DFT results

1. hydroxylated α-Al2O3(0001) slab carrying 15.3 bridging OH groups per square nanometer of surface, F atom (bonded to Mo; accepting an H bond from O; one of 5 alike) of intact adsorbed MoF6, coverage 0.73 per nm²: r2SCAN ΔSCF on r2SCAN+rVV10 geometries (remark: not checked against measurements; a bond of the surface opens; less sure, as electrons probably drifted into a level that the hole pulls down) F 1s XPS chemical shift referenced to the F atom bonded to Mo in the free MoF6 molecule -4.31 eV, core-hole screening part of the F 1s CLS relative to F bonded to Mo in an isolated MoF6 molecule -1.24 eV
2. the reaction Ru(EtCp)2* → Ru(EtCp)* + (EtCp)* on Ru(0001) precovered with 5.0 O per nm², 1.59 nm² cell: harmonic transition-state theory on rev-vdW-DF2 (remark: this method missed its lab check on clean surfaces' barriers; a lower path, on which other bonds change too, may exist; the path may rise further; only an estimate, as no saddle converged; may be too fast, as any rise to the separated fragments isn't counted) log10 of the rate constant of the forward reaction in s⁻¹ at 200 °C -4.7, log10 of the rate constant of the forward reaction in s⁻¹ at 300 °C -1.6, log10 of the rate constant of the forward reaction in s⁻¹ at 400 °C 0.6
3. Si0.5Ge0.5(100)(2×1) with one Cl per dimer atom, after Cl-to-F exchange of 4.9 Cl/nm², 1.23 nm² cell: r2SCAN+rVV10 (remark: a rebuilt layer, which a real surface needn't reach; from a provisional projection; one random arrangement of the alloy) ⟨ICOHP⟩ of F–Si bonds, added F bound to 1 Si -8.55 eV, mean F-Si bond order (ICOBI) for added F bonded to 1 Si 0.68
4. pristine TiN(100), O atom (bonded to C, and to Ti of the surface) of intact adsorbed acetic acid, coverage 0.86 per nm²: r2SCAN ΔSCF on r2SCAN+rVV10 geometries (remark: not checked against measurements) O 1s core-level shift (CLS) from O bound to C in gas-phase AcOH after conversion to the vacuum scale by adding the adsorbate-free surface's work function -2.75 eV, O 1s CLS in the initial-state approximation, relative to O bonded to C in gas-phase AcOH, after addition of the adsorbate-free slab's work function 0.60 eV, O 1s core-level shift minus its initial-state part, both relative to O bonded to C in gas-phase AcOH and with the adsorbate-free surface work function added -3.35 eV
5. OH-terminated α-quartz SiO2(0001) (geminal silanols, 9.7 OH/nm²), etch step (*O)SiF3 + H2(g) → *OH + SiHF3(g) (H2 breaking the last Si-O back bond; once the site has reacted with 1 HF), 1.44 nm² cell: r2SCAN+rVV10 (remark: not checked against measurements) adsorption energy E_ads before reaction (negative = exothermic) -0.10 eV, net energy change from isolated reactants to isolated products 1.15 eV, reaction energy before product desorption (relative to isolated reactants) 0.71 eV, E_des of the gaseous product 0.44 eV
6. polar orthorhombic (Pca21) Hf0.5Zr0.5O2 with Tm on 18.8% of the cation sites and compensating vacancies on 4.69% of the O sites, stress-free, one quasi-random Hf13Zr13Tm6O61 cell, single domain, axis 1 the long one and 3 along the polarization as counted from fluorite: HSE06 (remark: not checked against measurements; the polar phase is strongly distorted) e33 -0.29 C/m², e31 -0.06 C/m², e32 -0.58 C/m², e15 0.18 C/m², e24 0.70 C/m²
7. oxygen interstitial in an asymmetric Σ27 CSL boundary of fcc copper, misorientation angle 35.4°, boundary planes (1 -4 1)/(-11 -4 5), site ranked 2 of 91 from the most stable by a learned potential, 1.23 solute atoms per nm²: r2SCAN + Landauer transport (remark: this method missed its lab check on pure metals' clean boundaries) ΔγGB (specific resistance change from the clean GB) 0.128 fΩ m², resistance-area product 0.295 fΩ m², electron reflection coefficient R (mean) 25.0 %, areal Landauer conductance 0.8477 ×10¹⁵ S/m²
8. (11-20)-oriented 180° domain wall in Zn0.667Mg0.333O with the wurtzite structure, the armchair inversion boundary, one random arrangement of 240 sites: r2SCAN+rVV10 lav(Zn), domain interior 1.971 angstrom, lav(Mg), domain interior 1.961 angstrom, avg. Zn bond length, DW region 1.971 angstrom, avg. Mg bond length, DW region 1.958 angstrom
9. amorphous 5:1:6 indium-gallium-zinc oxide, O atom (bonded to 3 In at 2.09 to 2.13 Å), defect-free, quenched sample 3: r2SCAN (remark: such values missed their lab check; a learned potential made the glass) C_Q (e²qQ/h) of ¹⁷O 2.84 MHz, electric field gradient asymmetry parameter 0.16
10. HfO2:(Al,F) in the polar Pca2₁ phase, 6.25% cation-site Al and 3.12% anion-site F, stress-free, one quasi-random Hf30Al2O62F2 cell: r2SCAN+rVV10 V per cation 32.96 Å³, ⟨δ_polar⟩ of the anions from fluorite sites 0.255 angstrom
11. non-crystalline HfO2 with 6.7 surface OH groups per square nanometer, H2 adsorbed on a full inhibitor layer of (dimethylamino)trimethylsilane (bound by SiMe3(NMe2) + H* → SiC3H9* + C2H7N; 2.5 per nm²), 1.19 nm² cell, gas at 10 Pa: transition-state theory on rev-vdW-DF2//r2SCAN+rVV10 (remark: r2SCAN+rVV10 missed its lab check on layers' densities and losses; one patch of a glass that a learned potential made) log10 of the equilibrium site occupancy (fraction of sites) by the intact molecule at 250 °C, neglecting reactions -7.8
12. reaction Al(CH3)(Cp)* → Al(Cp)* + CH3* on Al/Ni-terminated NiAl(110): RPBE//rev-vdW-DF2 (remark: this method puts whole depositions too far uphill) reaction energy at infinite separation of the adsorbed species -0.19 eV
13. inward H diffusion step at the NiSi(111) surface terminated by Ni and Si, axes b < a < c, the most weakly bound atom of an adsorbed layer of 10.4 H atoms/nm² (8 per cell), with the others left on the surface, from its most stable site on the surface to that up to 2.15 Å deep: rev-vdW-DF2 (remark: not checked against measurements; metastable, as a structure with two adatoms bonded lies lower) overall energy barrier without zero-point correction 0.61 eV, zero-point energy correction to the barrier -0.06 eV, pre-exponential factor at 300 °C 8.5e+12 s⁻¹
14. amorphous Ga2O3, O atom (neighbours Ga at 1.86 Å (which has 4 O), Ga at 1.89 Å (3 O), Ga at 1.90 Å (5 O); 2.91 Å from the defect) at an O vacancy holding one H (charge 0; as H on metal; the missing O was bonded to 3 Ga; nearest metals Ga at 1.7 Å, Ga at 1.8 Å, Ga at 1.9 Å, Ga at 3.3 Å and Ga at 3.3 Å): LAK on r2SCAN geometries (remark: a learned potential made the glass; this form is never the stable one in HSE06) l = 0 component of the spin population in the atom's PAW augmentation sphere 0.006 electrons, atomic p spin population (PAW sphere) 0.045 electrons
15. RbIn4 (I4/mmm), r2SCAN structure: LAK + Boltzmann transport with a constant mean free path (remark: the same calculation in r2SCAN missed its lab check; a component's sign depends on the scattering that is assumed; so anisotropic that a polycrystal's value can lie far from the mean) weak-field ordinary Hall coefficient at 295 K with the magnetic field along the a axis 1.74 ×10⁻¹⁰ m³/C, ordinary Hall resistivity per unit field ρH/B at 295 K for weak B along c (negative for electron-like conduction) 4.31 ×10⁻¹⁰ m³/C, orientationally averaged weak-field ordinary Hall coefficient at 295 K 2.60 ×10⁻¹⁰ m³/C
16. CaSi2 (R-3m), point defect O_{i}: LAK + defect scattering theory (remark: not checked against measurements) orientationally averaged specific residual resistivity (dilute limit) 26.7 μΩ cm per at.%